r2SCAN-D4//ωB97X-D3(BJ) predicts that gaseous Co(NH2)(cod) (name: amido(1,5-cyclooctadiene)cobalt) (remark: the singlet is spin-contaminated, so the true gap may differ much) has an electronic energy of the singlet relative to the triplet of 0.21 eV.
r²SCAN gives the La_Zr-Ta_Hf complex in HZO (HfZrO₄) [#7] (ordered alloy, lowest-energy configuration for each charge state) (remark: the supercell may bias an open shell's anisotropy; not checked against measurements) a lowest principal value of the elastic dipole (positive if it expands the crystal) (charge -1, Fermi level at the valence band top) of 10.8 eV, a middle principal value of the elastic dipole (positive if it expands the crystal) (charge -1, Fermi level at the valence band top) of 17.2 eV and a highest principal value of the elastic dipole (positive if it expands the crystal) (charge -1, Fermi level at the valence band top) of 21.9 eV.
CCSD(T)//ωB97X-D3(BJ) gives the gas-phase reaction Si(CH₃)₃(OCH₃) + CH₃OH → Si(CH₃)₂(OCH₃)₂ + CH₄ a reaction enthalpy at 298 K of -121.2 kJ/mol.
rev-vdW-DF2//r2SCAN+rVV10 gives the reaction CH3* + H* → CH4(g) (recombinative desorption) at two neighbouring top atoms (In-CH3 and In-H) on H-precovered InN(0001), reaction site excepted (3/4 ML H, 1.30 nm² supercell) (remark: r2SCAN+rVV10 missed its lab check on barriers; its electronic state is in doubt) a reverse barrier (from the adsorbed products) of 1.67 eV.